Computed values

Compound  Symmetry  Case  Method  Calculated smallest direct gap [eV]  experimental value
zinc-blende InP  F-43m  -2.25% uniaxial strain along [110]  HSE06@PBE  1.256  unstrained InP (F-43m): band gap = 1.34 eV (298 K)
AlY2N3  P-3m1  at a pressure of 3 GPa  DFT-r2SCAN  1.926  -